Computed values

1. Al₃InP₂As₂ (No. 6), Sn_P (next to 3 Al and 1 In), biaxially strained by +2.4% in (001) (hexagonal {0001}), doped at 1 in 8: PET-OMat-S (machine-learned potential) substitutional energy 1.87 eV
2. Sc4In3N7 (C2/m), O substituting for N (site 3 of 4), 1 in 14: DFT (PBE) substitutional energy -2.42 eV
3. ZnLi₂Si₃ (No. 8), As_Si (next to 3 Li and 4 Si), 1 of 12 replaced: PET-OMAD-S (machine-learned potential) substitutional energy 0.17 eV
4. MoW₂TaN₄ (No. 164), Nb_Ta, 1 of 4 replaced: rVV10 (remark: doubtful: it includes the strain energy of another functional's geometry) substitutional energy -0.05 eV
5. SnNi₃ (No. 194), Pb_Sn, 1 of 6 replaced: DFT (PBEsol) substitutional energy 1.34 eV
6. CdAu₂Ca (No. 225), Li_Au, 1 of 16 replaced: DFT (r2SCAN) substitutional energy 0.35 eV
7. Ag₈K₂Te₃Se₃ (No. 25), La_K (19-fold site), 1 of 4 replaced: PET-OMAD-S (machine-learned potential) substitutional energy -2.24 eV
8. Al₅In₂AsSb₆ (No. 1), Ga_Al (site 4 of 5), 1 of 10 replaced: PET-OMAD-S+D3(BJ) (machine-learned potential) substitutional energy -0.06 eV
9. NbWSe₂Te₂ (No. 156), Ta_Nb, 1 of 4 replaced: PBE+D3(BJ) substitutional energy 0.22 eV
10. MoWTe₄ (No. 11), Ta_W, 1 of 4 replaced: rVV10 substitutional energy -0.84 eV
11. G-phase Ni₁₆Hf₆Ge₇, Sn_Ge (site 2 of 2), 1 of 7 replaced: SevenNet-0 (machine-learned potential) substitutional energy 0.61 eV
12. ZnMgSe₂ (No. 156), Cl_Se (next to 1 Mg and 3 Zn), 1 of 18 replaced: PBE+D3(BJ) (remark: doubtful: it includes the strain energy of another functional's geometry) substitutional energy 0.80 eV